DFT results

HSE06 hybrid DFT predicts that PdAu5Cu4 (Cmmm) has a V/N of 15 Å³/atom. WC gives tetragonal NiFeZr6 (I4/mmm) a density of states N(E) averaged over approximately E_F ± 0.2 eV of 1.075 states/eV per atom, a DOS spin polarization near E_F of -3.17 % and a maximum spin magnetic moment on a single atom of 0.708 μ_B. BLYP+U predicts that monoclinic Cr2Mg2O7 (C2/m) (magnetic moments in a 120° spiral) has a maximum spin magnetic moment on a single atom of 1.405 μ_B and a relative energy (ferromagnetic start = 0) of 2.315 meV per Cr atom. PET-OMat-S+D3(BJ) (machine-learned potential) predicts that monoclinic Ni3Ba2O8 (C2/m) has a V/N of 13 Å³/atom. PET-MAD-S 1.6 (machine-learned potential) gives rhombohedral AuLaTe2 (R-3m) a V/N of 30 Å³/atom. DFT (PBEsol) predicts that tetragonal Al4Co2RhRu (I4/mmm) ((001) in-plane biaxial strain of -0.75%) has a density of states N(E) averaged over approximately E_F ± 0.2 eV of 0.278 states/eV per atom, an energy relative to the unstrained structure of 1.713 meV atom⁻¹ and a mean biaxial stress (tension positive) of -3.041 GPa. HSE06 hybrid DFT gives Mg4ZnCdO6 (C2) a ΔE_f of -2.3 eV/atom. r2SCAN meta-GGA gives Mg2SnO4 (C2/m) (+1.5% uniaxial strain along [100]) a longest O bond length in the first coordination shell of 2.133 Å and an avg. transverse strain ε_T of -0.357 %. MACE-MPA-0 (machine-learned potential) predicts that hexagonal Ga3Al3Cd2Fe (P-62m) has a wavenumber of the lowest-lying optical phonon at the Brillouin zone centre (negative if imaginary) of 52.82 cm-1. DFT (PBEsol) predicts that orthorhombic BiAg2AsSe4 (Imma) has a V/N of 22 Å³/atom. DFT (PBEsol) predicts that tetragonal PbCa3Se4 (P4/mmm) has a V/N of 26 Å³/atom. HSE06 hybrid DFT predicts that cubic IrSrBa2O6 (Fm-3m) has a calculated E_gap of 1.6 eV.